Calculated properties

orthorhombic Ni2Ge3 (space group Pnma)
functional: r2SCAN
remark: metallic, and in good metals electrons carry most of the heat
B/G: 1.89
longitudinal speed of sound: 5.24 km s⁻¹
transverse elastic wave velocity v_t: 2.92 km s⁻¹
v_m: 3.25 km s⁻¹
Debye temperature T_D: 396 K
κ_L,min: 1.0 W m⁻¹ K⁻¹

Pd3Ag2Sn (space group Cmmm)
functional: r2SCAN
remark: metallic, and in good metals electrons carry most of the heat
B/G: 3.03
longitudinal speed of sound: 4.22 km s⁻¹
transverse elastic wave velocity v_t: 2.02 km s⁻¹
v_m: 2.27 km s⁻¹
Debye temperature T_D: 265 K
κ_L,min: 0.71 W m⁻¹ K⁻¹